First-principles data

Cu21W11Se4S40 (C2) by DFT (r2SCAN) -> K0 22 GPa
Ac2Mg2O5 (Ima2) by r2SCAN+U -> net spin moment 0.00 μB per atom
La2Ni2Br (P-6m2) by DFT (r2SCAN) -> net spin moment 0.00 μB per atom
Sc6Ge7Br14Cl18 (P1), Ga on Ge's site by r2SCAN+rVV10, against HSE06's band edges -> donor ionisation energy (EC − ED) 1.52 eV, acceptor ionisation energy (EA − EV) 1.81 eV, trap depth of the deepest defect level, relative to the nearest band edge 1.52 eV
Ga10Se13 (R3) by hybrid DFT (HSE06) -> calculated E_gap 2.43 eV
HfZr3C4(100) surface (Pm-3m) by DFT (PBEsol) -> specific surface energy 1.85 J/m2
Zr2NiRuSi2 (Pmc21), (121) surface, no spin by DFT (r2SCAN) -> specific surface energy 2.08 J/m2
SrCa2GeI2 (F222) by r2SCAN+rVV10 -> density 3.99 g cm⁻³, decomposition energy ΔEd (compound minus competing phases) 26 meV per atom, E_coh 3.54 eV/atom
Sc3Hf3Ru8Bi2(321) surface (Pm-3m) by DFT (PBEsol) -> specific surface energy 2.23 J/m2
CsMg2(BF4)5 (P-1) by DFT (r2SCAN) -> density 2.31 g cm⁻³, decomposition energy ΔEd (compound minus competing phases) 12 meV per atom, E_coh 5.15 eV/atom
Sr7PbS8 (Fm-3m) by r2SCAN+rVV10 -> formation energy per atom -2.26 eV/atom
NaFeB2O5 (P-1) by DFT (r2SCAN) -> formation energy per atom -2.23 eV/atom
LuPtSn (P-62m) by DFT (PBEsol) -> shear modulus 58 GPa, modulus of elasticity in tension 152 GPa
In (P4_132) by r2SCAN+rVV10 -> formation energy per atom 0.03 eV/atom
GdBi23Se30S6 (Cm) by r2SCAN+rVV10 -> average volume per atom 29.6 Å³/atom
2H-WS2 (P63/mmc) by vdW-DF3-opt2 -> interlayer slip barrier per unit area 2.97 meV Å⁻²